Computed values

We ran HSE06 hybrid DFT on arsenic on the boron site next to arsenic on the boron site in cubic BAs in F-43m (ground-state configuration in each charge state) (remark: not checked against measurements) and found that its change in defect formation energy at -1.5% volumetric strain under hydrostatic deformation, charge state +1, Fermi level at the VBM is 463 meV, its change in defect formation energy at +1.5% volumetric strain under hydrostatic deformation, charge state +1, Fermi level at the VBM is -451 meV, its formation energy relative to the unstrained crystal at -2% biaxial strain in the (001) plane, most stable orientation, defect charge +1, Fermi energy at the valence band edge is 795 meV, its formation energy relative to the unstrained crystal at +2% biaxial strain in the (001) plane, most stable orientation, defect charge +1, Fermi energy at the valence band edge is -875 meV, its change in defect formation energy at -1% strain under uniaxial stress along [110] for charge state +1, most favorable orientation, Fermi level at the VBM is 183 meV and its change in defect formation energy at +1% strain under uniaxial stress along [110] for charge state +1, most favorable orientation, Fermi level at the VBM is -233 meV.
We ran HSE06 hybrid DFT on a copper substitutional on boron in c-BN (total magnetic moment 1 μB for q = -1 and 0 μB for q = -2) (remark: such values missed their lab check) and found that its E_rel (q = -1, from the q = -2 geometry) is 0.44 eV, its Huang–Rhys factor in charge state -1, starting from the geometry of charge state -2 is 3.7, its energy of the effective phonon mode at charge -1, 1D configuration coordinate for the -1/-2 transition is 104 meV, its E_rel (q = -2, from the q = -1 geometry) is 0.44 eV, its Huang–Rhys factor in charge state -2, starting from the geometry of charge state -1 is 3.7 and its energy of the effective phonon mode at charge -2, 1D configuration coordinate for the -1/-2 transition is 105 meV.